CaP₄Pt₂ (I4/mmm, No. 139) by HSE06 → cell volume per atom 19 Å³/atom
CsLaSe₂ (R3̄m, No. 166) by PET-OMAD-S (machine-learned potential) → cell volume per atom 35 Å³/atom